Simulation summary

Al$_{4}$AgCu$_{3}$Ta$_{4}$ in P2/m by DFT (PBEsol) -> formation energy -0.21 eV/atom
Rh8CuAu in P4/m by DFT (r2SCAN) -> formation energy 0.08 eV/atom
Au$_{3}$PdTa$_{2}$ in P4mm by hybrid DFT (HSE06) -> formation energy -0.15 eV/atom
Ca3STe2 in P-3m1 by PET-OMAD-S (machine-learned potential) -> formation energy -1.81 eV/atom
zinc cyanamide (ZnCN$_{2}$) in R$\bar{3}$m by PET-MAD-S 1.6 (machine-learned potential) -> formation energy -0.17 eV/atom
SrKI$_{3}$ in Cmcm by r2SCAN+rVV10+SOC -> formation energy -2.08 eV/atom
Ca$_{4}$SSe$_{2}$Te in P$\bar{4}$m2 by PET-OMAD-S (machine-learned potential) -> formation energy -1.70 eV/atom
NiCoLaB$_{2}$ in I$\bar{4}$m2 by SevenNet-0 (machine-learned potential) -> formation energy -0.52 eV/atom